Task: estimate the HSE result for AlCdSbSe (Pmn21).
Answer: calculated band gap 1.48 eV